Calculated properties

formula; space group; case; theory; surface energy per unit area [J m-2]
(11-20)-oriented YCuSe2 surface; P3m1; 6.1 Å thick film; HSE06; 0.64